HSE06 gives the (111) surface of Ca2ScTaN4 (P2/m) (ending in 2 N over Ca2ScTa, from the bulk band edges) an electron affinity of 2.78 eV.

r2SCAN+rVV10 predicts that the (20-1) face of Pt2SnSe6 (platinum tin selenide) (C2/m) (outermost layer Se, subsurface 2 Se, from the bulk band edges) has an electron affinity of 4.78 eV.